{"formula": "BaAlGeH", "sg": "P3m1", "case": "-2% biaxial strain in the (0001) plane", "xc": "CHGNet 0.3.0+D3(BJ) (machine-learned potential)", "E_strain [meV atom⁻¹]": 4.432, "half-trace of the in-plane stress tensor (compression negative) [GPa]": -1.678}